At the HSE06 on r2SCAN geometries level, an O atom (neighbours Ga at 1.87 Å (which has 3 O), In at 2.12 Å (6 O), In at 2.21 Å (6 O); 3.26 Å from the defect) at an O vacancy holding one H (charge 0; as H on metal; the missing O was bonded to 2 Ga and 1 Zn; nearest metals Zn at 1.8 Å, Ga at 1.9 Å, Ga at 1.9 Å, Zn at 3.2 Å and In at 3.3 Å) in glassy InGaZnO4 (remark: not checked against measurements; a learned potential made the glass; it may ionize in a larger cell; this form is never the stable one in HSE06) shows an isotropic component of the ¹⁷O hyperfine tensor of -58.9 MHz, a principal ¹⁷O HFCC (smallest in magnitude) of -52.3 MHz, an intermediate-magnitude principal component of the oxygen-17 hyperfine interaction of -52.5 MHz and a largest-magnitude principal value of the ¹⁷O hyperfine tensor of -72.1 MHz.

According to HSE06-D3(BJ)//r2SCAN+rVV10, the reaction Sn* + 4 F* + 3 CH4(g) → Sn vacancy + SnF(CH3)3(g) + 3 HF(g) at a top Sn atom (originally bonded to 6 F) on SnF4(001) (1.65 nm² cell) (remark: r2SCAN+rVV10 missed its lab check on which materials etch) has a ΔE_rxn per atom removed (overall reaction) of 5.73 eV.

At the HSE06 (partly with r2SCAN force constants) + T-matrix and Boltzmann transport level, a Sb substitutional on Si in beta-Si3N4 (q = -1, Sb relaxed off-site to a vacancy–interstitial-like geometry, no electron–phonon scattering, defect density 1e20 cm⁻³, isotropic average) (remark: the same calculation in r2SCAN missed its lab check on dopants that give free carriers; the defect's scattering is probably a little low; this method makes the pure crystal's conductivity far too high) shows a thermal conductivity (lattice part, 200 K) of 84.2 W/m·K, a thermal conductivity (lattice part, 400 K) of 53.1 W/m·K and a thermal conductivity (lattice part, 600 K) of 40.4 W/m·K.

According to r2SCAN ΔSCF on r2SCAN+rVV10 geometries, a Mg atom (bonded to 4 O of the surface) of the adsorbed product of the step O-H* + O-Mg(C5H5)* → (O)2Mg* + CpH (earlier: MgCp2 binds at O-H and loses Cp as CpH) on am-SiO2 with a surface OH concentration of 4.1 per nm² (coverage 0.69 × 10¹⁴ cm⁻²) (remark: not checked against measurements; one small patch, and a learned potential made the glass; the surface is metastable, as it has a lower form; the product may have lower forms) has a core-level Mg 2p3/2 binding-energy shift (relative to Mg bonded to 10 C in gaseous MgCp2) of 1.27 eV, an initial-state part of the Mg 2p3/2 shift (relative to Mg bonded to 10 C in gaseous MgCp2) of 1.20 eV and a final-state (screening) part of the Mg 2p3/2 shift (relative to Mg bonded to 10 C in gaseous MgCp2) of 0.07 eV.

At the r²SCAN level, H in an interstitial position next to a P substitutional on Si in sinoite (Si2N2O) (charge 0, atom: O with 1 P at 1.61 Å and 1 Si at 1.65 Å, 1.6 Å from the defect) shows an O Bader charge q (ground state) of -1.59 e and a shift in the QTAIM atomic charge of O from its value in the defect-free crystal of 0.05 e.

At the r2SCAN + transition-state theory with r2SCAN vibrations level, Rh2Si (Pnma) (Si excess of 0.2 at.%) (remark: this method missed its lab check on diffusion in compounds; a lower path may exist) shows an Ea(Rh, ∥ c, 300 °C) for net transport, non-tracer of 1.39 eV, a lg D of Rh parallel to c at 100 °C, mass-transport diffusivity rather than tracer diffusivity, D in cm² s⁻¹ of -24.1, a lg D of Rh parallel to c at 300 °C, mass-transport diffusivity rather than tracer diffusivity, D in cm² s⁻¹ of -17.4, a lg D of Rh parallel to c at 400 °C, mass-transport diffusivity rather than tracer diffusivity, D in cm² s⁻¹ of -15.6, a pre-exponential factor of the net-transport (non-tracer) diffusion coefficient of Rh along the c axis of 7e-06 cm²/s and a c-axis diffusion activation volume of Rh for net transport, not tracer diffusion of 0.84 atomic volumes.

According to r2SCAN+rVV10, the ligand transfer F* + GeCl4 → Cl* + GeFCl3, which hands Cl to a top Hf atom (originally bonded to 5 F and 3 O) on fluorinated monoclinic HfO2(-111), with 18.3 F per nm² (1.31 nm² cell) (remark: the starting site has a lower form; the surface is metastable, as it has a lower form) has a ZPE(TS) − ZPE(adsorbed state) of 0.01 eV, a ZPE correction to ETS (referenced to separated reactants) of 0.02 eV and a zero-point energy correction to the pre-reaction adsorption energy of 0.01 eV.

At the r2SCAN+rVV10 level, the reaction Ta(NtBu)(NMe2)3 → Ta(NtBu)(NMe2)2* + NMe2* (Ta(NtBu)(NMe2)3 = (tert-butylimido)tris(dimethylamido)tantalum) at a full inhibitor layer of (dimethylamino)trimethylsilane (bound by SiMe3(NMe2) → SiC5H14N* + ½ H2; 2.0 per nm²), less one molecule per cell, on clean W(110) (supercell area of 1.48 nm²) shows a Bader charge of the reacting W atom at the transition state of 0.40 e, a Bader charge of the reacting Ta atom at the transition state of 1.93 e and a Bader charge of the reacting N atom at the transition state of -1.21 e.